We ran DFT-HSE06 on Ni₄Al in Imma, No. 74 and found that its DOS within ~0.2 eV of EF is 0.326 states/eV per atom, its spin polarization ratio near the Fermi energy is -19.23 % and its largest atomic spin magnetic moment is 0.757 μ_B.